First-principles data

Within DD-r²SCAN, a vacancy–H defect pair (V_Ti–H_i) in anatase (TiO2) (ground-state structure at each charge state q) (remark: not checked against measurements) is found to have a relaxation volume in charge state -3 with the Fermi level at the valence band maximum of 2.9 Å^3, a relaxation volume (charge state -3, electron reservoir at the CBM) of 3.6 Å^3, a change in formation energy per unit tensile biaxial strain in the (001) plane for charge state -3 with the Fermi level at the valence band maximum of -257 meV/%, a lowest slope of formation energy vs. tensile strain among defect orientations, uniaxial stress along [100], charge -3, Fermi level at the valence band maximum of -107 meV/% and a maximum strain derivative of the defect formation energy over orientations, uniaxial tension along [100], charge state -3, Fermi level at the VBM of -99 meV/%.

A substitutional S impurity (S_Co) in hcp Co was studied in PBEsol (remark: the same calculation in RPBE missed its lab check), where its defect relaxation volume equals 0.5 Å^3, its rate of change of formation energy with (001) in-plane biaxial tensile strain equals -15 meV/% and its dE_f/dε (uniaxial stress ∥ [100], tensile ε > 0) equals -5 meV/%.

Within DD-r²SCAN, a N–Li defect pair (N_O–Li_i) in β-Ga2O3 (C2/m, monoclinic) (ground-state structure at each charge state q) (remark: not checked against measurements) is found to have a defect relaxation volume for q = 0 of 8.9 Å^3, a rate of change of formation energy with (001) in-plane biaxial tensile strain at charge 0 of -222 meV/% and a formation energy change per unit tensile strain under [100] uniaxial stress, defect charge 0 of -131 meV/%.

Within r2SCAN, Al-site Ge (Ge_Al) in corundum (Al2O3) (ground-state structure at each charge state q) (remark: not checked against measurements) is found to have a relaxation volume in charge state -1 with the Fermi level at the valence band maximum of 12.4 Å^3, a relaxation volume (charge state -1, electron reservoir at the CBM) of 4.4 Å^3, a change in formation energy per unit tensile biaxial strain in the (001) plane for charge state -1 with the Fermi level at the valence band maximum of -471 meV/% and a ∂E_form/∂ε for [100] uniaxial loading with free lateral relaxation, tensile strain positive, charge -1, Fermi energy at the VBM of -166 meV/%.

Within HSE06, C at an interstitial site (C_i) in β-Si3N4 (ground-state structure at each charge state q) (remark: not checked against measurements) is found to have a relaxation volume in charge state -1 with the Fermi level at the valence band maximum of 4.7 Å^3 and a relaxation volume (charge state -1, electron reservoir at the CBM) of 2.5 Å^3.

Within RPBE, Zr-site Re (Re_Zr) in rocksalt ZrN (remark: not checked against measurements) is found to have a defect relaxation volume of -4.7 Å^3, a rate of change of formation energy with (001) in-plane biaxial tensile strain of 108 meV/% and a dE_f/dε (uniaxial stress ∥ [100], tensile ε > 0) of 44 meV/%.

Cu at an interstitial site (Cu_i) in baddeleyite-type HfO2 (ground-state structure at each charge state q) was studied in HSE06 (remark: not checked against measurements), where its relaxation volume in charge state -1 with the Fermi level at the valence band maximum equals 10.6 Å^3, its relaxation volume (charge state -1, electron reservoir at the CBM) equals 10.6 Å^3, its change in formation energy per unit tensile biaxial strain in the (001) plane for charge state -1 with the Fermi level at the valence band maximum equals -215 meV/% and its ∂E_form/∂ε for [100] uniaxial loading with free lateral relaxation, tensile strain positive, charge -1, Fermi energy at the VBM equals -135 meV/%.

Within r2SCAN, a B–P defect pair (B_C–P_C) in 4H-SiC (ground-state structure at each charge state q) (remark: not checked against measurements) is found to have a defect relaxation volume for q = 0 of 16.9 Å^3, a rate of change of formation energy with (001) in-plane biaxial tensile strain at charge 0 of -442 meV/%, a lowest slope of formation energy vs. tensile strain among defect orientations, uniaxial stress along [100], charge 0 of -180 meV/% and a strain derivative of the defect formation energy for uniaxial stress along [100] (tensile strain positive), charge state 0, maximum over defect orientations of -176 meV/%.

Ti-site Ag (Ag_Ti) in C54-TiSi2 was studied in PBEsol (remark: not checked against measurements), where its defect relaxation volume equals 3.6 Å^3, its rate of change of formation energy with (001) in-plane biaxial tensile strain equals -38 meV/% and its dE_f/dε (uniaxial stress ∥ [100], tensile ε > 0) equals 7 meV/%.

Interstitial H in rock-salt TiC (Fm-3m) (in the lowest form on its migration path) was studied in RPBE (remark: not checked against measurements), where its defect relaxation volume equals 2.8 Å^3.

Within RPBE, Ni-site Ag (Ag_Ni) in fluorite-type NiSi2 (remark: not checked against measurements) is found to have a defect relaxation volume of 15.8 Å^3, a rate of change of formation energy with (001) in-plane biaxial tensile strain of -79 meV/% and a dE_f/dε (uniaxial stress ∥ [100], tensile ε > 0) of -23 meV/%.

Within r2SCAN, the Pt vacancy at the intrinsic stacking fault on (111) in Pt (Fm-3m, cubic) is found to have a relaxation volume far from the fault of -6.8 Å^3.

Within r2SCAN, N trapped at a vacancy of Si in IrSi (Pnma) (N next to 4 Ir, host Ir displaced off the lattice sites) (remark: rough, from a coarse k-mesh) is found to have a defect relaxation volume of -1.4 Å^3.

Ge-site Mn (Mn_Ge) in rutile GeO2 (P42/mnm, tetragonal) (ground-state structure at each charge state q) was studied in r2SCAN (remark: not checked against measurements), where its defect relaxation volume for q = 0 equals -0.2 Å^3.

A C–N defect pair (C_i–N_i) in Si (ground-state structure at each charge state q) was studied in HSE06, where its defect relaxation volume for q = 0 equals 16.8 Å^3, its min. slope of formation energy vs. (001) biaxial tensile strain across orientational variants of the defect, charge 0 equals -220 meV/%, its (dE_f/dε_∥)_max over orientations, (001) biaxial strain, tension positive, q = 0 equals 53 meV/%, its lowest slope of formation energy vs. tensile strain among defect orientations, uniaxial stress along [110], charge 0 equals -171 meV/% and its strain derivative of the defect formation energy for uniaxial stress along [110] (tensile strain positive), charge state 0, maximum over defect orientations equals 41 meV/%.

Within r2SCAN, a native Ni interstitial (Ni_i) in Ni5Al3 intermetallic (Cmmm, orthorhombic) (near-⟨001⟩ Ni-Ni dumbbell on the Ni sublattice, a axis shorter than b) is found to have an Ω_rel (supercell size: 128 sites) of 18.8 Å^3.

Within HSE06, Hf-site Rh (Rh_Hf) in HfZrO4 (hafnium zirconium oxide) (Pc, monoclinic) (atomically ordered alloy, global-minimum geometry for each charge state q) (remark: not checked against measurements) is found to have a relaxation volume in charge state -1 with the Fermi level at the valence band maximum of 1.2 Å^3, a relaxation volume (charge state -1, electron reservoir at the CBM) of -0.6 Å^3, a change in formation energy per unit tensile biaxial strain in the (001) plane for charge state -1 with the Fermi level at the valence band maximum of -3 meV/% and a ∂E_form/∂ε for [100] uniaxial loading with free lateral relaxation, tensile strain positive, charge -1, Fermi energy at the VBM of 0 meV/%.

Within r2SCAN, a vacancy–H defect pair (V_O–H_i) in zircon-type ZrSiO4 (ground-state structure at each charge state q) (remark: not checked against measurements) is found to have a relaxation volume in charge state -1 with the Fermi level at the valence band maximum of -1.0 Å^3, a relaxation volume (charge state -1, electron reservoir at the CBM) of -5.4 Å^3, a change in formation energy per unit tensile biaxial strain in the (001) plane for charge state -1 with the Fermi level at the valence band maximum of 65 meV/%, a lowest slope of formation energy vs. tensile strain among defect orientations, uniaxial stress along [100], charge -1, Fermi level at the valence band maximum of -23 meV/% and a maximum strain derivative of the defect formation energy over orientations, uniaxial tension along [100], charge state -1, Fermi level at the VBM of 86 meV/%.

A F–H defect pair (F_O–H_i) in wurtzite BeO (ground-state structure at each charge state q) was studied in r2SCAN (remark: the pair may not be bound; not checked against measurements), where its relaxation volume in charge state +2 with the Fermi level at the valence band maximum equals 7.6 Å^3, its relaxation volume (charge state +2, electron reservoir at the CBM) equals 23.4 Å^3, its change in formation energy per unit tensile biaxial strain in the (001) plane for charge state +2 with the Fermi level at the valence band maximum equals -38 meV/%, its lowest slope of formation energy vs. tensile strain among defect orientations, uniaxial stress along [100], charge +2, Fermi level at the valence band maximum equals -27 meV/% and its maximum strain derivative of the defect formation energy over orientations, uniaxial tension along [100], charge state +2, Fermi level at the VBM equals -8 meV/%.

Within r2SCAN, a substitutional N impurity (N_Ge) in Ge (ground-state structure at each charge state q) is found to have a relaxation volume in charge state +1 with the Fermi level at the valence band maximum of -23.5 Å^3, a relaxation volume (charge state +1, electron reservoir at the CBM) of -16.0 Å^3, a change in formation energy per unit tensile biaxial strain in the (001) plane for charge state +1 with the Fermi level at the valence band maximum of 137 meV/% and a ∂E_form/∂ε for [110] uniaxial loading with free lateral relaxation, tensile strain positive, charge +1, Fermi energy at the VBM of 67 meV/%.

Within DD-r²SCAN, a B–vacancy defect pair (B_Si–V_O) in HfSiO4 (I41/amd, tetragonal) (ground-state structure at each charge state q) (remark: not checked against measurements) is found to have a defect relaxation volume for q = 0 of -5.0 Å^3.

Mo at an interstitial site (Mo_i) in GaN (gallium nitride) (ground-state structure at each charge state q) was studied in DD-r²SCAN (remark: not checked against measurements), where its relaxation volume in charge state +3 with the Fermi level at the valence band maximum equals 18.8 Å^3, its relaxation volume (charge state +3, electron reservoir at the CBM) equals 36.9 Å^3, its change in formation energy per unit tensile biaxial strain in the (001) plane for charge state +3 with the Fermi level at the valence band maximum equals -496 meV/%, its lowest slope of formation energy vs. tensile strain among defect orientations, uniaxial stress along [100], charge +3, Fermi level at the valence band maximum equals -178 meV/% and its maximum strain derivative of the defect formation energy over orientations, uniaxial tension along [100], charge state +3, Fermi level at the VBM equals -161 meV/%.

A substitutional Mo impurity (Mo_Ta) in Ta (Im-3m, cubic) was studied in r2SCAN (remark: the same calculation in PBEsol missed its lab check), where its defect relaxation volume equals -2.7 Å^3, its rate of change of formation energy with (110) in-plane biaxial tensile strain equals 33 meV/% and its dE_f/dε (uniaxial stress ∥ [100], tensile ε > 0) equals 9 meV/%.

In-site Mo (Mo_In) in bixbyite In2O3 (Ia-3, cubic) (ground-state structure at each charge state q) was studied in r2SCAN (remark: not checked against measurements), where its relaxation volume in charge state +2 with the Fermi level at the valence band maximum equals -1.9 Å^3 and its relaxation volume (charge state +2, electron reservoir at the CBM) equals 8.9 Å^3.

Within DD-r²SCAN, Ir on Zr's site in monoclinic ZrO2 (P21/c) (in its lowest form at each charge) (remark: the spin is unsure; not checked against measurements) is found to have a relaxation volume in charge state +1 with the Fermi level at the valence band maximum of -1.2 Å^3 and a relaxation volume (charge state +1, electron reservoir at the CBM) of -0.9 Å^3.

Mg on Zn's site next to interstitial O in InGaZnO4 (P2/m) (with its cations ordered, in its lowest form at each charge) was studied in DD-r²SCAN (remark: not checked against measurements), where its relaxation volume in charge state +1 with the Fermi level at the valence band maximum equals 10.2 Å^3 and its relaxation volume (charge state +1, electron reservoir at the CBM) equals 13.9 Å^3.

A substitutional Ir impurity (Ir_C) in C (Fd-3m, cubic) (ground-state structure at each charge state q) was studied in HSE06, where its defect relaxation volume for q = 0 equals 13.7 Å^3, its rate of change of formation energy with (001) in-plane biaxial tensile strain at charge 0 equals -706 meV/%, its lowest slope of formation energy vs. tensile strain among defect orientations, uniaxial stress along [110], charge 0 equals -386 meV/% and its strain derivative of the defect formation energy for uniaxial stress along [110] (tensile strain positive), charge state 0, maximum over defect orientations equals -313 meV/%.

Within DD-r²SCAN, Li at an interstitial site (Li_i) in GaAs (gallium arsenide) (ground-state structure at each charge state q) is found to have a relaxation volume in charge state +1 with the Fermi level at the valence band maximum of 9.3 Å^3, a relaxation volume (charge state +1, electron reservoir at the CBM) of 27.5 Å^3, a change in formation energy per unit tensile biaxial strain in the (001) plane for charge state +1 with the Fermi level at the valence band maximum of -50 meV/% and a ∂E_form/∂ε for [110] uniaxial loading with free lateral relaxation, tensile strain positive, charge +1, Fermi energy at the VBM of -24 meV/%.

Within r2SCAN, B-site Ni (Ni_B) in BN (F-43m, cubic) (ground-state structure at each charge state q) (remark: not checked against measurements) is found to have a defect relaxation volume for q = 0 of 8.6 Å^3, a rate of change of formation energy with (001) in-plane biaxial tensile strain at charge 0 of -329 meV/% and a formation energy change per unit tensile strain under [110] uniaxial stress, defect charge 0 of -166 meV/%.

Mo vacancy migration in MoC (molybdenum carbide) (P-6m2, hexagonal) (diffusion of a constituent element) was studied in r2SCAN, where its ΔV_rel (ground state) equals -2.2 Å^3 and its V_rel (saddle point) equals 0.4 Å^3.

Si-site Cr (Cr_Si) in α-quartz SiO2 (P3221, trigonal) (ground-state structure at each charge state q) was studied in HSE06 (remark: not checked against measurements), where its relaxation volume in charge state -1 with the Fermi level at the valence band maximum equals 17.5 Å^3 and its relaxation volume (charge state -1, electron reservoir at the CBM) equals 0.7 Å^3.

Within r2SCAN, C trapped at a vacancy of Al in NiAl (Pm-3m) (C next to 5 Ni and 1 Al, host Ni displaced off the lattice sites) (remark: rough, from a coarse k-mesh) is found to have a defect relaxation volume of 1.4 Å^3.